DFT results

Formula  Symmetry  System  Method  Result
cubic HfAl3  Pm-3m, No. 221  on the lattice of HfIr3  PBEsol  average nearest-neighbor distance ⟨dNN⟩ 2.772 Å; average of the 12 shortest interatomic distances from the Al site 2.772 Å
tetragonal TiAl3  I4/mmm, No. 139  on the lattice of VAl3  PBEsol  average nearest-neighbor distance ⟨dNN⟩ 2.643 Å; average of the 12 shortest interatomic distances from the Ti site 2.736 Å
tetragonal Ga2AlP3  I-4m2, No. 119  on the lattice of In2AlP3  PBEsol  average nearest-neighbor distance ⟨dNN⟩ 2.483 Å; average of the 4 shortest interatomic distances from the Ga site 2.485 Å
trigonal ordered Ga0.5Al0.5N  P3m1, No. 156  +2.4% biaxial strain in the (0001) plane, other dimensions held  PBEsol  average nearest-neighbor distance ⟨dNN⟩ 1.937 Å; shortest center-to-vertex distance in the Ga coordination polyhedron 1.969 Å; maximum distance from Ga to its first-shell neighbors 1.982 Å
LuBi2O4Br  P4/mmm  on the lattice of LuBi2O4Cl  PBEsol  average nearest-neighbor distance ⟨dNN⟩ 2.370 Å; average of the 20 shortest interatomic distances from the Br site 3.546 Å
Cu3Au-type ZrIr3  -  +3% biaxial strain in the (001) plane, other dimensions held  PBEsol  average nearest-neighbor distance ⟨dNN⟩ 2.823 Å; shortest center-to-vertex distance in the Zr coordination polyhedron 2.823 Å; maximum distance from Zr to its first-shell neighbors 2.865 Å
tetragonal MgSnO2  P-4m2, No. 115  on the lattice of MgZnO2  PBEsol  average nearest-neighbor distance ⟨dNN⟩ 1.912 Å; average of the 4 shortest interatomic distances from the Sn site 2.135 Å
LiCdP  F-43m  on the lattice of LiZnP  PBEsol  average nearest-neighbor distance ⟨dNN⟩ 2.462 Å; average of the 4 shortest interatomic distances from the Cd site 2.462 Å
rhombohedral KNbO3  R3m  +1% uniaxial strain along [0001], other dimensions held  PBEsol  average nearest-neighbor distance ⟨dNN⟩ 2.072 Å; shortest center-to-vertex distance in the Nb coordination polyhedron 1.898 Å; maximum distance from Nb to its first-shell neighbors 2.129 Å
trigonal SrZn2As2  P-3m1, No. 164  on the lattice of SrZn2P2  PBEsol  average nearest-neighbor distance ⟨dNN⟩ 2.561 Å; average of the 4 shortest interatomic distances from the As site 2.474 Å
cubic YZnPb  F-43m, No. 216  on the lattice of YAuPb  PBEsol  average nearest-neighbor distance ⟨dNN⟩ 2.917 Å; average of the 8 shortest interatomic distances from the Zn site 2.917 Å
HfZrW2N4  I-4m2  on the lattice of HfZrTi2N4  r²SCAN  average nearest-neighbor distance ⟨dNN⟩ 2.184 Å; average of the 6 shortest interatomic distances from the W site 2.200 Å
2H-Si0.5Ge0.5  -  -2.4% biaxial strain in the (0001) plane, other dimensions held  r²SCAN  average nearest-neighbor distance ⟨dNN⟩ 2.353 Å; shortest center-to-vertex distance in the Ge coordination polyhedron 2.353 Å; maximum distance from Ge to its first-shell neighbors 2.391 Å
rhombohedral ZnCO3  R-3c, No. 167  on the lattice of CdCO3  PBEsol  average nearest-neighbor distance ⟨dNN⟩ 1.505 Å; average of the 6 shortest interatomic distances from the Zn site 2.289 Å
trigonal TaHfC2  P-3m1, No. 164  on the lattice of TaNbC2  PBEsol  average nearest-neighbor distance ⟨dNN⟩ 2.248 Å; average of the 6 shortest interatomic distances from the Hf site 2.302 Å
RhPtTi2  P4/mmm  on the lattice of RhPtAl2  PBEsol  average nearest-neighbor distance ⟨dNN⟩ 2.607 Å; average of the 14 shortest interatomic distances from the Ti site 2.790 Å
VO  Pm-3m  on the lattice of NbO  PBEsol  average nearest-neighbor distance ⟨dNN⟩ 2.094 Å; average of the 4 shortest interatomic distances from the V site 2.094 Å
cubic WV2  Fd-3m, No. 227  on the lattice of TaV2  PBEsol  average nearest-neighbor distance ⟨dNN⟩ 2.635 Å; average of the 16 shortest interatomic distances from the W site 2.954 Å
tetragonal Mo3NbN4  P4/mmm, No. 123  on the lattice of Ti3NbN4  r²SCAN  average nearest-neighbor distance ⟨dNN⟩ 2.127 Å; average of the 6 shortest interatomic distances from the Mo site 2.139 Å
rock-salt BaSe  -  +1.5% biaxial strain in the (001) plane, other dimensions held  PBEsol  average nearest-neighbor distance ⟨dNN⟩ 3.279 Å; shortest center-to-vertex distance in the Se coordination polyhedron 3.279 Å; maximum distance from Se to its first-shell neighbors 3.328 Å
tetragonal TiTa2NbN4  I-4m2, No. 119  on the lattice of TiTa2NbC4  r²SCAN  average nearest-neighbor distance ⟨dNN⟩ 2.202 Å; average of the 6 shortest interatomic distances from the N site 2.219 Å
LaSe  Fm-3m  on the lattice of LaSb  PBEsol  average nearest-neighbor distance ⟨dNN⟩ 3.226 Å; average of the 6 shortest interatomic distances from the Se site 3.226 Å
trigonal SrBi2O6  P-31m, No. 162  on the lattice of SrSb2O6  PBEsol  average nearest-neighbor distance ⟨dNN⟩ 2.118 Å; average of the 6 shortest interatomic distances from the Bi site 2.078 Å
rhombohedral AlBN2  R3m, No. 160  -3% biaxial strain in the (11-20) plane, other dimensions held  PBEsol  average nearest-neighbor distance ⟨dNN⟩ 1.600 Å; shortest center-to-vertex distance in the Al coordination polyhedron 1.770 Å; maximum distance from Al to its first-shell neighbors 1.828 Å
NiAs-type SnCu  -  +2.4% biaxial strain in the (0001) plane, other dimensions held  PBEsol  average nearest-neighbor distance ⟨dNN⟩ 2.611 Å; shortest center-to-vertex distance in the Sn coordination polyhedron 2.736 Å; maximum distance from Sn to its first-shell neighbors 2.736 Å
orthorhombic RuTe2  Pnnm, No. 58  on the lattice of FeTe2  PBEsol  average nearest-neighbor distance ⟨dNN⟩ 2.533 Å; average of the 6 shortest interatomic distances from the Ru site 2.550 Å
stishovite (SiO2)  -  +2% uniaxial strain along [110], other dimensions held  PBEsol  average nearest-neighbor distance ⟨dNN⟩ 1.769 Å; shortest center-to-vertex distance in the Si coordination polyhedron 1.763 Å; maximum distance from Si to its first-shell neighbors 1.861 Å
rock-salt LaS  Fm-3m, No. 225  +2% biaxial strain in the (001) plane, other dimensions held  PBEsol  average nearest-neighbor distance ⟨dNN⟩ 2.903 Å; shortest center-to-vertex distance in the S coordination polyhedron 2.903 Å; maximum distance from S to its first-shell neighbors 2.961 Å
cubic Nb3Ag  Pm-3m, No. 221  on the lattice of W3Ag  PBEsol  average nearest-neighbor distance ⟨dNN⟩ 2.806 Å; average of the 12 shortest interatomic distances from the Nb site 2.806 Å
Nb3CN  R3m  on the lattice of Zr3CN  PBEsol  average nearest-neighbor distance ⟨dNN⟩ 2.241 Å; mean first-shell distance at the Nb site 2.279 Å
trigonal YScGaN3  P3m1, No. 156  on the lattice of YScInN3  PBEsol  average nearest-neighbor distance ⟨dNN⟩ 2.300 Å; average of the 6 shortest interatomic distances from the Ga site 2.273 Å
rock-salt LiCl  Fm-3m  +3.6% biaxial strain in the (001) plane, other dimensions held  PBEsol  average nearest-neighbor distance ⟨dNN⟩ 2.530 Å; shortest center-to-vertex distance in the Li coordination polyhedron 2.530 Å; maximum distance from Li to its first-shell neighbors 2.621 Å